First-principles data

r²SCAN with spin-orbit coupling run on cubic Ac2O7Pb2 (Fd-3m) finished: Rashba character of the spin texture around the conduction band minimum in r²SCAN = 0.00 %, valley splitting at the valence band maximum (r2SCAN) = 0.000 meV
r2SCAN meta-GGA run on Zn2Mo3O8 (P63mc), (0001) surface (remark: may be polar) finished: surface energy per unit area = 1.02 J/m2